Task: estimate the MACE-MPA-0 (machine-learned potential) result for a neutral Ag vacancy in Co6AgCu (C2/m) (32-atom cell, from the pure elements).
Answer: defect formation energy 0.54 eV

Task: estimate the HSE06 result for the Sc_Hf× defect in Sc3HfCu2 (P4/mmm) (24 atoms per supercell, pure elements as reference) (remark: doubtful: it includes the strain energy of another functional's geometry).
Answer: defect formation energy 0.10 eV

Task: estimate the PET-OMat-S (machine-learned potential) result for the V_Pd× defect in PdRh2Se4 (I41/amd) (28 atoms per supercell, pure elements as reference).
Answer: defect formation energy 0.88 eV

Task: estimate the optB86b-vdW result for the V_In× defect (site 1 of 2) in In3GaSb4 (P-4m2) (32 atoms per supercell, pure elements as reference) (remark: doubtful: it includes the strain energy of another functional's geometry).
Answer: defect formation energy 1.61 eV

Q: What does PET-OMat-S (machine-learned potential) give for the V_Sc× defect (site 2 of 2) in Sc8GeAs5 (I-4) (28 atoms per supercell, pure elements as reference)?
A: The defect formation energy is 1.41 eV.

Task: estimate the r2SCAN result for the Mn_Si× defect in Zr3MnAl3Si2 (P-62m) (27 atoms per supercell, pure elements as reference).
Answer: defect formation energy 2.30 eV

Task: estimate the PBEsol result for the H_i× defect in Ge4Si11C (Cm) (32 atoms per supercell, pure elements as reference).
Answer: defect formation energy -0.44 eV

Q: What does SCAN+rVV10 give for a neutral Pd vacancy (site 2 of 3) in Ba2Pd4InSn3 (P-4m2) (30-atom cell, from the pure elements) (remark: doubtful: it includes the strain energy of another functional's geometry)?
A: The defect formation energy is 1.22 eV.

Task: estimate the HSE06+D3(BJ) result for the V_S× defect (site 1 of 5) in Hf3ZrS5Te3 (Pm) (24 atoms per supercell, pure elements as reference) (remark: doubtful: it includes the strain energy of another functional's geometry).
Answer: defect formation energy 4.93 eV

Q: What does r2SCAN give for a neutral Co-on-Pd antisite (next to 4 Fe, 6 Ni and 2 Pd) in Fe3CoPd2Ni6 (Pm) (24-atom cell, from the pure elements)?
A: The defect formation energy is 0.08 eV.

Q: What does PET-OMat-S (machine-learned potential) give for the V_Zr× defect (5-fold site) in HfZr2Pd4As4 (P1) (33 atoms per supercell, pure elements as reference)?
A: The defect formation energy is 2.66 eV.

Q: What does PBEsol give for a neutral N vacancy (site 4 of 6) in TiNb2V3N6 (P1) (36-atom cell, from the pure elements)?
A: The defect formation energy is 1.87 eV.

Q: What does vdW-DF3-opt2 give for the V_Te× defect (next to 2 Hg and 2 Zn) in PbHgZn2Te4 (Pmm2) (32 atoms per supercell, pure elements as reference) (remark: doubtful: it includes the strain energy of another functional's geometry)?
A: The defect formation energy is 1.73 eV.

Task: estimate the GAM result for the B_i× defect in Nb2Mo3 (R-3m) (35-atom simulation cell, Nb-rich chemical potentials) (remark: doubtful: it includes the strain energy of another functional's geometry).
Answer: defect formation energy 1.62 eV

Q: What does HSE06 give for the V_Ag× defect (14-fold site) in Mg4Au2Ag3 (P-3m1) (36 atoms per supercell, pure elements as reference) (remark: doubtful: it includes the strain energy of another functional's geometry)?
A: The defect formation energy is 0.57 eV.

Task: estimate the LDA result for a neutral Mg-on-Pd antisite in MgZrPdCu (F-43m) (32-atom cell, from the pure elements) (remark: doubtful: it includes the strain energy of another functional's geometry).
Answer: defect formation energy 1.64 eV

Q: What does r2SCAN give for the V_Rb× defect in RbGeF2Cl (P21/m) (40 atoms per supercell, pure elements as reference)?
A: The defect formation energy is 5.07 eV.

Task: estimate the SevenNet-0 (machine-learned potential) result for a neutral Ga vacancy (next to 3 As and 1 Sb) in Ga2B4As3Sb3 (P3m1) (36-atom cell, from the pure elements).
Answer: defect formation energy 0.83 eV

Task: estimate the PBEsol result for the V_Mo× defect in Zr2MoCu (Fm-3m) (32 atoms per supercell, pure elements as reference).
Answer: defect formation energy 0.63 eV

Q: What does PET-OMat-S (machine-learned potential) give for a neutral Cu-on-Al antisite in PtNi2CuAl4 (Pmmm) (32-atom cell, from the pure elements)?
A: The defect formation energy is 0.73 eV.

Task: estimate the PBEsol result for the V_Si× defect (site 9 of 15) in SnSi15 (P3m1) (64-atom simulation cell, Si-rich chemical potentials) (remark: doubtful: the cells may differ in a second way, such as a distortion that only some of them made, so their differences needn't come from the stated change).
Answer: defect formation energy 3.09 eV

Task: estimate the PBEsol result for the Se_Cd× defect (site 2 of 3) in Cd3Zn2Se4Te (Cm) (30 atoms per supercell, pure elements as reference).
Answer: defect formation energy 2.51 eV

Q: What does MS1 give for the Cu_i× defect in TiSn3S4Se4 (C2) (24 atoms per supercell, pure elements as reference) (remark: doubtful: it includes the strain energy of another functional's geometry)?
A: The defect formation energy is -0.32 eV.

Q: What does HSE06 give for the V_Sb× defect (4-fold site) in La2Pd4AuSb3 (P-4m2) (30 atoms per supercell, pure elements as reference) (remark: doubtful: it includes the strain energy of another functional's geometry)?
A: The defect formation energy is 2.57 eV.